DFT results

We ran r2SCAN meta-GGA on Sc₃₇Si₃₀S₇ [Cmmm, no. 65] and found that its atomic volume is 18.1 Å^3/atom. When KNaIn₂S₄ [R-3m, no. 166] is calculated with r2SCAN meta-GGA, the atomic volume is 22.4 Å^3/atom. When the (0 1 0) face of LiInTe₂ (lithium indium ditelluride) [Pna2₁, no. 33] is calculated with r2SCAN meta-GGA, the ionization potential is 5.85 eV. When a neutral missing aluminum atom (V(Al)) in Sc₂AlN [P6₃/mmc, no. 194] is calculated with r2SCAN meta-GGA, the total magnetic moment difference (cell with one vacancy minus perfect cell) is 1.31 μB.